DFT results

## Ag2BaSb2Sn (space group P-3m1, no. 164)
r2SCAN+rVV10 results
density of states at the Fermi level with spin-orbit coupling: 0.07 per eV per atom

## B2EuH8 (space group Fdd2, no. 43)
r2SCAN results
n-type DOS effective mass: 0.40 mₑ
CB effective density of states at room temperature: 6.3e+18 cm⁻³
gap to the next-higher conduction band in the same spin channel: 0.56 eV
E_CBM(opposite spin) − E_CBM: 0.48 eV
effective hole mass: 38 mₑ
m*_DOS,h: 14 mₑ